Crystal & Symmetry & System & Functional & Remark & Result \\
\hline
TiSi2 & Fddd & C trapped at a vacancy of Si, C next to 3 Si and 1 Ti, including the vacancy's formation, C taken from CH4 with release of H2, removed Si referred to the pure element & r²SCAN & not checked against measurements & dissolution energy neglecting zero-point vibrations 4.29 eV; heat of solution with zero-point correction 3.71 eV \\
InGaZnO4 (amorphous, quench rate = 270 K/ps) & - & O atom (bonded to 1 In, 2 Ga and 1 Zn at 1.86 to 2.43 Å), defect-free, quenched sample 8 & r²SCAN & such values missed their lab check; a learned potential made the glass & ¹⁷O quadrupole coupling C_Q (eQV_zz/h) 3.43 MHz; quadrupole asymmetry parameter η 0.75 \\